Calculated properties

According to r²SCAN+rVV10, P6/mmm YSi2(10-10) on R3m InGaZnO4(11-20) (remark: this method failed a lab check: work of separation) has a work of separation per unit area of 1.38 J/m2.